NbAl3 (space group I4/mmm), Ca migration by the vacancy mechanism, on Al's site, paired with a vacancy of Al by DFT-r2SCAN → transition-state calcium magnetic moment 0 μB, relaxation volume ΔV_rel at the transition state 14.0 Å^3, d_min(Ca-Al) at the TS 2.79 angstrom, d_min(Ca-Nb) at the TS 2.89 angstrom